DFT results

Compound	Space group	System	Theory	Remark	Substitution energy E_sub [eV]
cubic lutetium dihydride	-	substitutional Y on the Lu site, 1-in-8 replacement	DFT (PBEsol)	-	-0.08
AlMo2WN4	P1	substitutional S on the N site (next to 1 Mo and 2 W), 1-in-12 replacement	PET-OMAD-S (machine-learned potential)	-	-1.24
Zn5MgO6	P3m1	substitutional Cl on the O site (site 2 of 6), 1-in-18 replacement	SevenNet-l3i5 (machine-learned potential)	-	1.61
TiN	P63/mmc	O substituting for N, 1 in 18	DFT (PBEsol)	-	-1.85
Zn4RbAs3	P4/mmm	substitutional Ca on the Rb site, 1-in-4 replacement	r2SCAN meta-GGA	doubtful: it includes the strain energy of another functional's geometry	0.48
OICl	R-3	substitutional N on the O site, 1-in-12 replacement	PW91	doubtful: it includes the strain energy of another functional's geometry	3.44
Sn3Ge5	P3m1	substitutional Tl on the Sn site (site 1 of 3), 1-in-12 replacement	DFT (PBEsol)	-	0.75
hafnium diselenide	P-3m1	substitutional Zr on the Hf site, doped at 1 in 9, biaxially strained by -1.5% in the (0001) plane	rev-vdW-DF2	doubtful: it includes the strain energy of another functional's geometry	0.07
rock-salt hafnium carbide	-	substitutional B on the C site, 1-in-16 replacement	DFT (PBE)	-	1.26
GeSi3	P2/m	substitutional B on the Si site (next to 1 Ge and 3 Si), 1-in-24 replacement	r2SCAN+SOC	doubtful: it includes the strain energy of another functional's geometry	0.89
BaCaSb4	Pm	Ge substituting for Sb (site 4 of 4), 1 in 16	PW91	doubtful: it includes the strain energy of another functional's geometry	0.19
K2TaNbO6	R3m	Hf substituting for Nb, 1 in 4	DFT (PBEsol)	doubtful: it includes the strain energy of another functional's geometry	-0.18
AlGaSrTe4	I222	substitutional Cs on the Sr site, 1-in-4 replacement	DFT (PBE)	-	2.18
TiNbSi2	Immm	Mo substituting for Nb, 1 in 8	PET-OMAD-S (machine-learned potential)	-	0.43
β1-divanadium hydride	-	substitutional Bi on the vanadium site, 1-in-24 replacement	DFT (PBE)	-	1.32
MoWS2Te2	P3m1	substitutional Nb on the W site, 1-in-4 replacement	MACE-MPA-0 (machine-learned potential)	doubtful: it includes the strain energy of another functional's geometry	-0.76